First-principles data

| Formula | Space group | System | Method | Result |
|---|---|---|---|---|
| MgNiMn3O8 | Pmn21 | temperature: 300 | HSE06 | share of the heat-carrying phonons' scattering that is by four-phonon collisions at 300 K by the Boltzmann equation in HSE06 3.6 %; free path beyond which half of the heat is carried at 300 K by the Boltzmann equation in HSE06 65.9 nm |
| V8O | I4/mmm, tetragonal | - | HSE06 | calculated band gap 0.0 eV |